Calculated properties

Calculations on tetragonal Ho2Ba3O5Cl2 (I4/mmm) with HSE06 (remark: 4f levels left out) yield a calculated band-gap energy of 5.16 eV.
Calculations on CuMg8Al15O32 (R-3m) with PBE0 yield a formation energy from the elements of -2.99 eV/atom.
With r²SCAN+rVV10, we obtain for monoclinic Mo2Tl2TeO9 (C2/c) a mass per unit volume of 6.59 g cm⁻³, a ΔE vs. competing phases of 5 meV atom⁻¹ and a cohesive energy of 4.90 eV/atom.
Calculations on tetragonal CdAg2SiTe4 (I-42m) with r²SCAN yield a formation energy from the elements of -0.22 eV/atom.
With r²SCAN, we obtain for orthorhombic copper germanium telluride(010) surface (Imm2) a surface energy σ of 0.33 J/m2.
Calculations on Li on Zn's site in Mg8ZnN6 (P63/mcm) with the study of a defect in HSE06 (with r²SCAN's lattice and size correction) yield an E_A − E_VBM of the defect (HSE06) of 0.57 eV and a HSE06-calculated depth ΔE of the deepest defect level from the closer of E_c and E_v of 0.57 eV.
With r²SCAN, we obtain for orthorhombic NiTiP2 (Pnma) a mass per unit volume of 5.29 g cm⁻³, a ΔE vs. competing phases of 60 meV atom⁻¹, a cohesive energy of 4.89 eV/atom and a DOS at the Fermi level of 0.42 per eV per atom.
With r²SCAN, we obtain for TiMoB (Cmcm) a rigidity modulus of 133 GPa and a Young's modulus E of 336 GPa.